Computed values

formula  case  method  remark  result
otherwise clean Si(001) surface in its 2×1 reconstruction under +1.5% in-plane strain  reaction SiH2* → SiH* + H* (decomposition of an adsorbed fragment; the group's H moves to a surface Si atom that is two bonds from its site) bridging the two atoms of one dimer (Si and Si), A = 2.44 nm² per surface cell  rev-vdW-DF2//r²SCAN+rVV10  r2SCAN+rVV10 missed its lab check on barriers; the path was followed in a higher electronic state  E_a 1.14 eV; E_a,rev 1.00 eV
α-cristobalite SiO2(101) surface with 4.9 single silanols/nm²  etch step (*O)3SiH + HF(g) + H2O(g) → (*O)2SiHF + *OH + H2O(g) (HF breaking the Si-O back bond, with H2O as the proton's relay), simulation cell of 1.63 nm²  HSE06-D3(BJ)//r²SCAN+rVV10 with a CCSD(T) cluster correction  r2SCAN+rVV10 missed its lab check on barriers  E_a (from the adsorbed state) 1.33 eV; ΔE‡ measured from the separated reactants 0.13 eV; energy barrier for the back reaction from the adsorbed product complex 0.50 eV